{"compound": "Sr2ZnCoO4", "space_group": "P21/c", "method": "r2SCAN+U", "enthalpy of formation [eV atom⁻¹]": -2.28}
{"compound": "NaFeCr4S8", "space_group": "Cm", "system": "start: HSE06", "method": "spin-polarised G₀W₀@HSE06 (with r2SCAN+U's spin-orbit coupling added)", "fundamental gap from one-shot GW on top of HSE06 including spin–orbit effects [eV]": 1.34, "conduction band edge spin splitting (HSE06+G0W0 with SOC) [eV]": 1.41, "energy of the lowest unoccupied d state above the CBM (G0W0 on HSE06, with SOC) [eV]": 0.00}
{"compound": "trigonal CoGeMoSe₆", "space_group": "#156", "method": "r2SCAN+rVV10", "magnetic moment [Bohr magnetons per atom]": 0.00}
{"compound": "Ni2FeOsO6", "space_group": "R3", "method": "r2SCAN+U", "K_0 [GPa]": 206}
{"compound": "CrHfTiO7", "space_group": "Pbcm", "method": "r2SCAN+rVV10", "crystal density [g/cm^3]": 4.96, "formation energy ΔE_cp relative to the most competing phases [meV/atom]": 53, "cohesive energy (E_coh) [eV atom⁻¹]": 6.33}
{"compound": "rhombohedral Ti₅Ru₇Sb₃", "space_group": "#160", "method": "r²SCAN", "average volume per atom [A^3/atom]": 15.8}
{"compound": "orthorhombic PdWO₄", "space_group": "#63", "system": "nonmagnetic calculation", "method": "r2SCANh", "average volume per atom [A^3/atom]": 13.9}
{"compound": "triclinic Au₂WSiTe₅", "space_group": "#2", "method": "r2SCAN+rVV10", "enthalpy of formation [eV atom⁻¹]": -0.04}